DFT results

[r2SCAN] TiRhAu in Imm2: 44 component of the elastic stiffness tensor in Voigt notation = 85.9 GPa, 55 component of the elastic stiffness tensor in Voigt notation = 67.0 GPa, 66 component of the elastic stiffness tensor in Voigt notation = 105 GPa
[r2SCAN] MgP4O11 (magnesium ultraphosphate) in P21/c: 46 component of the elastic stiffness tensor in Voigt notation = -8.1 GPa